SrRuO3 [I4/mcm, no. 140], ε_biax = -2.4% in the (001) plane, all other strains zero by PBE => density of states within about 0.2 eV of the Fermi level 0.460 states/eV per atom, spin polarisation near the Fermi level -22.45 %, largest spin moment on one atom 1.216 μB, energy relative to the unstrained cell 19.05 meV/atom, mean in-plane stress, positive in tension -10.21 GPa [expt.: unstrained SrRuO3 (perovskite, Pnma): ordered moment = 1.4 μB (for Ru, neutron diffraction)]
TaMoN2 [Imm2, no. 44] by PBEsol => density of states within about 0.2 eV of the Fermi level 0.394 states/eV per atom
PtCu [Cmmm, no. 65], pressure: 12 GPa by PBE => density of states within about 0.2 eV of the Fermi level 0.434 states/eV per atom, mean Fermi velocity 7.659 10⁵ m/s, enthalpy relative to the CsCl type structure 19.94 meV/atom
shandite-type Ni3Pb2Se2 [R-3m, no. 166], (10-10) biaxial strain, ε = -0.75% by PBE => density of states within about 0.2 eV of the Fermi level 0.548 states/eV per atom, energy relative to the unstrained cell 0.515 meV/atom, mean in-plane stress, positive in tension -0.584 GPa